a-SiO2 with a surface OH coverage of 4.1 per nm², bis(ethylcyclopentadienyl)ruthenium adsorbed on a full inhibitor layer of acetic acid (bound by AcOH + OH* → C2H3O2* + H2O; 3.4 per nm²), less one molecule per cell,, 1.45 nm² cell | r²SCAN+rVV10 (remark: not checked against measurements; one patch of a glass that a learned potential made; the slab has a lower form) | molecular ΔE_ads (negative for binding): -0.76 eV
TiN(111) ending in a complete oxygen layer at the would-be nitrogen sites, with every third O atom bonded to H, HfCl4 adsorbed on a full inhibitor layer of trimethoxy(propyl)silane (bound by Si(nPr)(OMe)3 + H* → SiC5H13O2* + CH4O; 1.8 per nm²), less one molecule per cell,, 1.62 nm² cell | r²SCAN+rVV10 (remark: not checked against measurements) | molecular ΔE_ads (negative for binding): -1.57 eV
a-Al2O3 with a surface OH coverage of 7.2 per nm², isopropoxodimethylaluminium adsorbed on a full inhibitor layer of aniline (bound by aniline + OH* → C6H6N* + H2O; 4.5 per nm²), 1.11 nm² cell | r²SCAN+rVV10 (remark: not checked against measurements; one patch of a glass that a learned potential made; the slab has a lower form) | molecular ΔE_ads (negative for binding): -0.53 eV
clean a-HfO2 surface, MoCl5 adsorbed on a full inhibitor layer of butanethiol (bound by BuSH → C4H9S* + H*; 0.8 per nm²), 1.19 nm² cell | optB88-vdW//r²SCAN+rVV10 (remark: not checked against measurements; includes a rearrangement of the surface; one patch of a glass that a learned potential made) | molecular ΔE_ads (negative for binding): -2.55 eV
bare W(110), dicarbonyl(methylcyclopentadienyl)(nitrosyl)molybdenum adsorbed on a full inhibitor layer of bis(dimethylamino)dimethylsilane (bound by SiMe2(NMe2)2 → SiC4H12N* + C2H6N*; 1.3 per nm²), 1.48 nm² cell | r²SCAN+rVV10 (remark: not checked against measurements) | molecular ΔE_ads (negative for binding): -0.67 eV
amorphous Si3N4 with 4.3 NH2 and 4.3 NH per nm², tetrakis(dimethylamido)hafnium adsorbed on a full inhibitor layer of butanal (bound by butanal → C4H8O*; 0.9 per nm²), 1.16 nm² cell | HSE06-D3(BJ)//r²SCAN+rVV10 (remark: not checked against measurements; one patch of a glass that a learned potential made; the slab has a lower form) | molecular ΔE_ads (negative for binding): -1.21 eV
clean Ru(0001) surface, isopropanol adsorbed, 1.01 nm² cell | RPBE//r²SCAN+rVV10 (remark: not checked against measurements) | molecular ΔE_ads (negative for binding): 0.03 eV
clean Mo(110) surface, bis(ethylbenzene)molybdenum adsorbed on a full inhibitor layer of acetylacetone (enol) (bound by Hacac → C5H7O2* + ½ H2; 3.3 per nm²), 1.54 nm² cell | rev-vdW-DF2//r²SCAN+rVV10 (remark: not checked against measurements) | molecular ΔE_ads (negative for binding): -0.64 eV